{"compound": "CaNiIn2", "space_group": "Cmcm, no. 63", "system": "elements: In and Ni", "method": "r²SCAN", "lowest In–Ni antisite pair formation energy [eV]": 1.44}